Calculated properties

Formula  Space group  Theory  Result
monoclinic Ga$_{2}$GeS$_{4}$  P2, no. 3  r2SCAN+rVV10, averaged at 300 K  mean hole effective mass m$_{h}$* 0.57 m_e
tetragonal Pd$_{3}$Ga  I4/mcm, no. 140  r2SCAN meta-GGA  formation enthalpy -0.49 eV per atom